tetragonal CuO (P4_2/mmc), Ag_Cu center, 1 out of 16 / DFT (PBEsol) / substitution energy E_sub: 1.0 eV
cubic YB6 (Pm-3m), W_Y center, 1 out of 4 / r²SCAN+rVV10 / substitution energy E_sub: 6.3 eV
Cs4HClBr2 (P2/m), I substituting for Br (site 2 of 2), 1 in 8 / PBEsol+D3(BJ) (remark: doubtful: it includes the strain energy of another functional's geometry) / substitution energy E_sub: 0.4 eV
orthorhombic Ga3PAsSb (Pmn2_1), Pb_Ga center (next to 1 As, 2 P and 1 Sb), 1 out of 12 / r²SCAN+D3(BJ) (remark: doubtful: it includes the strain energy of another functional's geometry) / substitution energy E_sub: 1.7 eV
monoclinic Mg2ZrTiN4 (P2/m), Ta_Zr center, 1 out of 4 / PET-MAD-S 1.6+D3(BJ) (machine-learned potential) / substitution energy E_sub: 0.7 eV
L11 PdAg (R-3m), Cu substituting for Pd, 1 in 16 / SOGGA / substitution energy E_sub: 0.2 eV
monoclinic HgZn2Se3 (Cc), Cd_Hg center, 1 out of 6 / DFT (PBEsol) / substitution energy E_sub: -0.7 eV
monoclinic V2WMoSi8 (P2/m), Bi_Si center (next to 1 Mo, 5 Si, 2 V and 2 W), 1 out of 16 / DFT (PBEsol) / substitution energy E_sub: 3.4 eV